{"compound": "bare Au(111)", "system": "reaction CoCp(CO)2 → Co(C5H5)(CO)* + CO* (dissociative adsorption), 1.16 nm² cell", "method": "r²SCAN+rVV10", "Co-C distance at the transition state (a bond that the reaction breaks) [Å]": 2.66, "lower bound on the transition state's imaginary frequency [cm-1]": 130}